Simulation summary

HISS gives defect complex V_O + 2 Cl near the heterointerface of an amorphous SiO2 film on amorphous InGaZnO4 (in the amorphous InGaZnO4, 0.8 Å away from interface 1) (remark: one site in one model; a lower structure may be missing; includes a wider rearrangement of the stack; its depth differs with its charge; not checked against measurements) an E_bind(2 Cl) referenced to free atoms, positive for binding, q = +2 for both initial and final states of 1.45 eV and a total binding energy with respect to 2 isolated Cl atoms (positive = stable), Fermi level at the a-InGaZnO4 valence band edge of 1.45 eV.